Calculated properties

When CuRbS₃Th (No. 62) is calculated with r2SCAN meta-GGA, the magnetic moment is 0.00 μB/atom.
We ran r2SCAN meta-GGA on AlMn₈Nb₃ (No. 156) and found that its magnetic moment is 0.00 μB/atom.